Calculated properties

formula & case & functional & remark & dTS(H–O) of the bond formed in the reaction [Å] & dTS(H–Si) of the bond formed in the reaction [Å] & transition-state distance of the cleaved H-H bond [Å] & dTS(O–Si) of the bond cleaved in the reaction [Å] & lower bound on the imaginary frequency of the transition state [1/cm] & ΔZPE‡ relative to the separated reactants [eV] \\
\hline
methylated amorphous SiO2 (a model of SiOCH), with 2.8 Si-CH3 and 1.4 OH per nm² & reaction C4H7O2* + H2 → nPrCOOH + H* at a full inhibitor layer of butanoic acid (bound by nPrCOOH + OH* → C4H7O2* + H2O; 0.7 per nm²), 1.45 nm² cell & r²SCAN+rVV10 & one patch of a glass that a learned potential made; the slab may have a lower form & 1.16 & 1.65 & 1.05 & 1.78 & 574 & 0.17 \\